Calculated properties

DFT (r2SCAN) gives an aluminum atom occupying a boron lattice site neighboring a nitrogen-site vacancy in h-BN (space group P63/mmc, no. 194) (+1 charge state, lattice parameters fixed at experimental values) (remark: the vacancy's electrons may be shared out unevenly) a Bader charge of B (mean over 2 atoms 1.9 Å from the defect's centre) of 1.46 e, a Bader charge of N (mean over 2 atoms 2.1 Å from the defect's centre) of -2.24 e, a Bader charge of N (one atom 2.6 Å from the defect's centre, the lower in value of 2 sorts there) of -2.29 e, a Bader charge of N (mean over 2 atoms 2.6 Å from the defect's centre, the higher in value of 2 sorts there) of -2.20 e, a Bader charge of B (mean over 2 atoms 2.7 Å from the defect's centre) of 2.23 e and a Bader charge of B (one atom 2.9 Å from the defect's centre) of 2.21 e. DFT (r2SCAN) gives interstitial B in Ti2AlN (space group P63/mmc) (most stable site, B next to 3 Al and 6 Ti) a Bader charge of B of -2.70 e and a Bader volume of B of 19.4 Å³. DFT (r2SCAN) predicts that interstitial B in RuO2 (space group P42/mnm) (most stable site, B next to 4 O) (remark: run without spin, though r2SCAN would give the crystal moments) has a Bader charge of B of 2.40 e and a Bader volume of B of 1.2 Å³. DFT (r2SCAN) gives interstitial B in Ni2Al3 (space group P-3m1) (another low site, B takes a site of Ni and pushes that atom out, B next to 8 Al and 3 Ni, host Ni displaced off the lattice sites, 0.23 Å from the nearest ideal Ni site) a Bader charge of B of -2.02 e and a Bader volume of B of 17.8 Å³. DFT (r2SCAN) predicts that B trapped at a vacancy of Zr in ZrC (space group Fm-3m) (B next to 4 C, host C displaced off the lattice sites) has a Bader charge of B of 1.46 e and a Bader volume of B of 4.1 Å³.